formula	symmetry	system	functional	remark	result
gas-phase reaction V(OMe)4 + NH3 → V(NH2)(OMe)3 + MeOH	-	-	ωB97M-V//PBE0-D3(BJ)	not checked against measurements; the barrier from the reactants' complex may be much higher	single-step enthalpy barrier at 298 K from separated reactants 53.2 kJ/mol; one-step Gibbs free energy barrier at 298 K and 1 bar relative to the separated reactants 102 kJ/mol; one-step Gibbs free energy barrier at 500 K and 1 bar relative to the separated reactants 133 kJ/mol; one-step Gibbs free energy barrier at 700 K and 1 bar relative to the separated reactants 162 kJ/mol
beta-Si3N4	P63/m	S on N's site, 2c (on the threefold axis) N site, charge +1	r2SCAN	-	nearest-neighbor S–Si distance (3 Si atoms) 2.09 angstrom; S–Si bond-stretching force constant (3 nearest Si neighbours) 12.2 eV/Å²
HBr on the fluorinated rutile SnO₂(110) surface carrying 4.7 terminal and 4.7 bridging F atoms per nm²	-	non-dissociative adsorption, θ = 0.78 nm⁻²	RPBE-D3//r²SCAN+rVV10	not checked against measurements; depends on the slab's thickness	binding energy to the surface (negative if bound) -0.30 eV
reaction Ta((CH3)3CN)* → Ta* + (CH3)3CN* on N-terminated ε-TaN(10-11)	-	-	optB88-vdW//rev-vdW-DF2	this method puts whole depositions too far uphill	reaction energy for separately adsorbed reactants and products 0.26 eV
tetragonal WSi₂	I4/mmm, #139	La-on-W substitution (La_W)	PBEsol on r²SCAN geometries	not checked against measurements; may not be converged with the cell's size	La impurity formation energy, referenced to bulk La and bulk W 5.79 eV
clean (110) facet of W	-	reaction Mo(CO)6 → Mo(CO)5* + CO* at a full inhibitor layer of thiophene (bound by thiophene → C4H4S*; 2.7 per nm²), in-plane cell area 1.48 nm²	r²SCAN+rVV10	not checked against measurements; the top may be a constrained point on the way into the layer	TS energy relative to separated reactants 0.18 eV; change in transition-state energy on inhibition, inhibited minus uninhibited, most favourable site on each surface 5.78 eV
Ag in place of one Al atom in the top plane of the Al/Co-terminated CoAl(110) surface	-	-	r²SCAN+rVV10 on rescaled rev-vdW-DF2 geometries	the same calculation in rev-vdW-DF2 missed its lab check on pure metals; the slab may have a lower magnetic state	formation energy of substitutional Ag on the Al site (referenced to the elemental solids) 2.21 eV; E_seg (vs. equivalent site 4.1 Å deep, negative when this site is preferred) -1.09 eV
gaseous Ti(SH)2	-	name: bis(sulfanyl)titanium	B2GP-PLYP-D3(BJ)//ωB97X-D3(BJ)	not checked against measurements	vertical ionization energy 7.65 eV; adiabatic ionization energy 7.43 eV